Computed values

Within transition-state theory on optB88-vdW//r2SCAN+rVV10, the reaction AlMe2(OiPr) → AlC4H10O* + CH3* (AlMe2(OiPr) = isopropoxodimethylaluminium) at a full inhibitor layer of (dimethylamino)trimethylsilane (bound by SiMe3(NMe2) → SiC5H14N* + ½ H2; 2.0 per nm²), less one molecule per cell, on bare W(110) (1.48 nm² cell, gas at 10 Pa) (remark: not checked against measurements; from a constrained structure, not a true saddle; with estimated vibrations) is found to have an Arrhenius activation energy referenced to the adsorbed state at 250 °C of 0.23 eV, a log10 of the first-order rate constant for reaction of the adsorbed species, in s⁻¹, at 250 °C of 10.9, a log10(k_rev/s⁻¹) at 250 °C of 11.1 and a base-10 logarithm of the per-site forward rate in s⁻¹ at 250 °C, assuming no reverse reaction of 4.3.

Within LAK on r2SCAN geometries, an O atom (bonded to 3 In and 1 Zn; 3.59 Å from the defect) at an O vacancy holding one H (charge -1; as H on metal; the missing O was bonded to 1 In and 3 Zn; nearest metals Zn at 2.0 Å, Zn at 2.1 Å, Zn at 2.4 Å, In at 2.5 Å and Zn at 3.1 Å) in amorphous indium zinc oxide with an atomic In:Zn ratio of 1:3 (remark: such values missed their lab check; a learned potential made the glass; it may ionize in a larger cell; metals trap two of the electrons, and in HSE06 such forms are almost never as stable as charge +1; includes a lasting rearrangement of the glass) is found to have a nuclear quadrupole coupling constant C_Q of ¹⁷O of 2.82 MHz.

Within ωB97M-V/C-PCM//B3LYP-D4, Si-O scission by HF with H₃PO₄ (aqueous, SiO₂ modeled as the cluster Si(OH)F₂-OSiH₃) (3 further explicit waters, etchant at 1 mol/L, its parts already together, associative path) (remark: this method missed its lab check; the change with temperature is unreliable) is found to have a log₁₀(k_TST/s⁻¹) per bond (80 °C, [preassociated etchant] = 1 M) of 2.1 and a log₁₀(k_TST/s⁻¹) per bond (160 °C, [preassociated etchant] = 1 M) of 2.2.

Within PBEsol on r2SCAN geometries, a PKA on the O sublattice of Al₂O₃ (alumina) (corundum structure, bonded to 4 Al, 190-atom cell at 0 K, kicked about 3° off [0001], 49° from pointing at a bonded neighbour, on a line that passes 0.3 Å from the O atom 4.3 Å ahead, one trajectory after a recoil of 35.7 eV) (remark: not checked against measurements) is found to have a maximum potential energy along the trajectory relative to the perfect crystal of 24.43 eV.